DFT results

r2SCAN predicts that Zr2PtCo3Si2Ge2 (Pm) (2 + 2 superlattice) has an average distance from Si to its 4 nearest neighbors of 2.287 Å and an average distance from Ge to its 4 nearest neighbors of 2.331 Å.
HSE06 gives MgSiN2 (Cm) an average distance from Si to its 4 nearest neighbors of 1.769 Å.
r2SCAN gives RhSiS (P21/c) an average distance from Si to its 4 nearest neighbors of 2.377 Å.
r²SCAN+D3(BJ) gives SiSSe (C2/m) an average distance from Si to its 4 nearest neighbors of 2.204 Å.